Formula; System; Theory; Shortest Ti-Ti distance within the cluster [Å]; Shortest distance to a surface N atom [Å]; Net Bader charge on the cluster [e]; Net Hirshfeld spin moment on the cluster [μB]; Adhesion energy against the free cluster frozen in this shape (positive if bound) [eV]
titanium cluster (n = 6) on a bare TiN(100) substrate; energetically preferred 3D or upright adsorption geometry; r2SCAN+rVV10; 2.34; 1.94; 1.88; 1.5; 13.49